Calculations on a (110)-oriented surface of AgFe(SO<sub>4</sub>)<sub>2</sub> (C2/m) (O-terminated, with S and O beneath, from the bulk band edges) with r²SCAN+U yield an electron affinity of 7.46 eV.
With r²SCAN, we obtain for the Li–Pb antisite pair in Li<sub>8</sub>Pb<sub>3</sub> (R-3m) (charge: 0) a swap energy ΔE<sub>swap</sub> for two nearby atoms of 0.97 eV.
With r²SCAN, we obtain for a (001)-oriented surface of Zr<sub>4</sub>N<sub>3</sub> (C2/m) (Zr-terminated, with N, Zr and N beneath) a vertical relaxation of surface zirconium (negative towards the centre of the slab) of -0.15 Å.
With HSE06, we obtain for the (011) surface of HgCN2 (P21/c) (ending in Hg over N, C and N, from the bulk band edges) an electron affinity of 3.15 eV.
With HSE06, we obtain for Al on Hf's site next to Ti on Hf's site in monoclinic HfO2 (P21/c) (remark: the host may rearrange around Al_Hf–Ti_Hf(+1)) an ε(0/1+) − E<sub>v</sub> of 0.56 eV and a donor ionization energy (0/1+) of 5.13 eV.
With r²SCAN, we obtain for a (111)-oriented surface of Cu<sub>2</sub>TiAl (Fm-3m) (terminated by a half-occupied layer of Cu, with Al beneath) an E<sub>vac</sub> − E<sub>F</sub> of 3.97 eV.
Calculations on the (001) surface of ThCr2Si2-type BaCo2As2 (I4/mmm) (ending in half a plane of Ba over As) with r²SCAN yield a vertical relaxation of surface barium (negative towards the centre of the slab) of -0.38 Å.
With HSE06, we obtain for a (001)-oriented surface of Ba<sub>2</sub>Cu(PO<sub>4</sub>)<sub>2</sub> (C2/m) (O-terminated, with O and Ba beneath, from the bulk band edges) an electron affinity of 2.75 eV.
With HSE06, we obtain for Ge on the Ga site paired with Ge on the Ga site in beta-Ga<sub>2</sub>O<sub>3</sub> (C2/m) a binding energy (> 0 is attractive) for (Ge<sub>Ga</sub>-Ge<sub>Ga</sub>)<sup>••</sup> formed from Ge<sub>Ga</sub><sup>•</sup> + Ge<sub>Ga</sub><sup>•</sup> of -0.34 eV.
Calculations on the neutral Al vacancy in Ce<sub>3</sub>Ru<sub>4</sub>Al<sub>12</sub> (P6<sub>3</sub>/mmc) (2b site (0, 0, 0.25), under Al-rich conditions) with r²SCAN yield a formation energy before relaxation of 2.41 eV and a net magnetic moment change Δμ of 0.2 μ_B.
With r²SCAN with HSE06 band edges, we obtain for F on the O site in HfAs<sub>8</sub>O<sub>18</sub> (C2/c) (8f site at (0.2, 0.44, 0.56)) an ε(1-/1+) − E<sub>v</sub> of 2.73 eV and an E<sub>c</sub> − ε(1-/1+) of 2.41 eV.
With r²SCAN+rVV10 with HSE06 band edges, we obtain for Cl on Se's site in Sn2P2Se6 (P21/c) (site 4e at 0.1 0.19 0.94, in the growth that favours it most) (remark: further charges may be stable) a formation energy in the +1 charge state with the Fermi level at the valence band maximum of -0.14 eV and a formation energy in the -1 charge state with the Fermi level at the valence band maximum of 1.73 eV.
Calculations on a (110)-oriented surface of TmAu<sub>2</sub> (I4/mmm) (TmAu<sub>2</sub>-terminated, with TmAu<sub>2</sub> beneath) with r²SCAN yield a mean tensile surface stress (τ<sub>11</sub> + τ<sub>22</sub>)/2 of 1.7 N/m.
Calculations on Pt on Si's site in diamond cubic Si (Fd-3m) with r²SCAN with HSE06 band edges yield an emission FWHM at 300 K for electron capture in charge state +1 of 0.23 eV.
Calculations on a (0001)-oriented surface of Ag<sub>2</sub>NiCr<sub>3</sub>Se<sub>8</sub> (R-3m) (Ag-terminated, with 3 Se beneath) with r²SCAN yield an E<sub>vac</sub> − E<sub>F</sub> of 6.16 eV.
Calculations on an Ag interstitial in YAgTe<sub>2</sub> (P-42<sub>1</sub>m) with DD-RSH-CAM yield an ε(0/1+) − E<sub>v</sub> of 1.49 eV and a donor ionization energy (0/1+) of 0.02 eV.
With r²SCAN with HSE06 band edges, we obtain for a Ca-on-Ga antisite in Ca<sub>6</sub>GaN<sub>5</sub> (P6<sub>3</sub>/mcm) (at the defect's most favorable μ limit) an E<sub>form</sub> (E<sub>F</sub> at midgap) of 3.31 eV.
Calculations on interstitial Mg in C (Fd-3m) with DD-RSH-CAM (remark: further charges may be stable) yield a no-phonon line energy for electron trapping by the defect in charge state +2 of 3.08 eV, a Franck–Condon relaxation energy on electron trapping by the +2 charge state of 1.39 eV, an average phonon energy for electron capture in charge state +2 of 45 meV, a lower-bound estimate of the Huang–Rhys parameter S for electron trapping in charge state +2 of 30.8, a classical NMP barrier (e⁻ capture, initial charge state +2) of 0.52 eV and a vertical emission energy for radiative electron capture by the +2 state of 1.69 eV.
Calculations on a (01-12)-oriented surface of CoAuS<sub>2</sub> (R-3m) (S-terminated, with CoAu beneath) with r²SCAN yield a surface energy σ of 0.62 J/m^2.
Calculations on Si on As's site next to a vacancy of As in zinc-blende GaAs (F-43m) with HSE06 yield a metastable ε(2-/1-) − E<sub>v</sub> of 0.93 eV and a metastable E<sub>c</sub> − ε(2-/1-) of 0.41 eV.
With r²SCAN+rVV10, we obtain for a (10-11)-oriented surface of Tl<sub>2</sub>Pb(SeO<sub>4</sub>)<sub>2</sub> (R-3m) (terminated by a half-occupied layer of Pb, with Tl beneath) a surface energy σ of 0.39 J/m^2.
Calculations on a (001)-oriented surface of Y<sub>6</sub>P<sub>2</sub>TeSe<sub>3</sub> (C2/m) (Te-terminated, with Y beneath) with r²SCAN yield an E<sub>vac</sub> − E<sub>F</sub> of 4.13 eV.
Calculations on a (10-10)-oriented surface of LaPd<sub>2</sub>In (P6<sub>3</sub>/mmc) (LaPd<sub>2</sub>-terminated, with LaPd<sub>2</sub> beneath and, on the other side, terminated by 2 In, with LaPd<sub>2</sub> beneath) with r²SCAN yield a γ<sub>avg</sub> of 1.20 J/m^2 and a half the trace of the mean surface stress tensor (tensile positive) of 1.2 N/m.
With r²SCAN, we obtain for a random alloy of ZnSi0.25Ge0.75N2 (Pna21) a ⟨d<sub>NN</sub>(Si–N)⟩ of 1.76 Å and a ⟨d<sub>NN</sub>(Ge–N)⟩ of 1.86 Å.